Simulation summary

formula, symmetry, system, method, remark, result, expt.
InN, -, -, DFT (PBE), -, lattice parameter a 3.580 Å; c 5.788 Å; volumetric mass density 6.658 g cm⁻³; average distance from each atom to its closest neighbor 2.183 Å; minimum nearest-neighbour distance 2.183 Å, "a = 3.533, c = 5.692 Å, density = 6.89 g/cm³ (hexagonal)"
hexagonal diamond Si, P63/mmc, "(0001) surface, 19.1 Å film, hydrogen-capped", DFT (PBEsol), doubtful: it includes the strain energy of another functional's geometry, surface energy γ relative to the bulk crystal and gas-phase H₂ 0.124 J/m², -